Simulation summary

Calculations on an In atom (bonded to 6 O at 2.03 to 2.28 Å) in amorphous InGaZnO4 with a low mass density of 4.75 g cm⁻³ (defect-free, quenched sample 7) with LAK on r2SCAN geometries (remark: such values missed their lab check, which had only other elements; a learned potential made the glass) yield a ¹¹⁵In quadrupolar coupling constant C_Q of -166 MHz.